Computed values

Task: estimate the LAK result for Bi2Y (Cmce).
Answer: density of electronic states g(E) within roughly 0.4 eV on either side of the Fermi level 0.354 states/eV per atom

Task: estimate the MACE-MPA-0 (machine-learned potential) result for FeNi2Pt (P4mm) (remark: without LO-TO splitting).
Answer: highest Γ-point phonon frequency 249 cm-1

Q: What does PET-OMAD-S (machine-learned potential) give for AsGaIn2P2 (Imm2)?
A: The formation energy is -0.25 eV per atom.

Q: What does DFT (PBEsol) give for 10H-SZn (P6_3mc) (-1.5% [11-20] uniaxial strain)?
A: The hole effective mass m_h* harmonically averaged over directions is 0.420 mₑ.
As measured, unstrained SZn (phase not stated) has a hole mass of 0.57 m_e (average weighted mass).

Q: What does DFT (PBEsol) give for CoSe (P6_3/mmc) (-3.6% [0001] uniaxial strain)?
A: The density of electronic states g(E) within roughly 0.2 eV on either side of the Fermi level is 0.899 states/eV per atom, the E_strain is 11.76 meV/atom and the axial stress under uniaxial loading (tensile positive) is -7.827 GPa.

Task: estimate the MACE-MPA-0 (machine-learned potential) result for AlInN4Sc2 (I4/mmm) (remark: without LO-TO splitting).
Answer: highest Γ-point phonon frequency 530 cm-1

Q: What does DFT (PBE) give for CdSSeZn (Cm) (-1.5% (010) biaxial strain)?
A: The distance from cadmium to the furthest atom in its first coordination sphere is 2.663 Å and the out-of-plane strain ε_⊥ for the (010) orientation is 1.497 %.

Q: What does optB88-vdW give for O4Pb3Zn (I4mm) (remark: without LO-TO splitting)?
A: The highest Γ-point phonon frequency is 516 cm-1.